DFT results

formula	space group	theory	volume per atom [Å3/atom]
Rb2TiSb2	Ibam	DFT (PBEsol)	39.4